DFT results

rhombohedral CdZn$_{5}$Te$_{6}$ in R3, #146 by HSE06 hybrid DFT → calculated widest gap near the Fermi level 2.043 eV, calculated gap between filled and empty levels 2.043 eV
HfZr3S7Se in P3m1, neutral Zr vacancy (site 1 of 3), 36-atom cell by TASK → calculated widest gap near the Fermi level 1.238 eV, calculated gap between filled and empty levels 1.238 eV
orthorhombic MgAl$_{2}$O$_{4}$ in Cmcm, #63, Pt incorporated on the Mg sublattice, on 1 of 6 sublattice sites by HSE06 hybrid DFT → calculated widest gap near the Fermi level 3.888 eV, calculated gap between filled and empty levels 3.888 eV
MgCN2 in R-3m, Na substituting for Mg, 1 in 16 by LC-ωPBE → calculated widest gap near the Fermi level 6.690 eV, largest spin moment on one atom 0.039 μB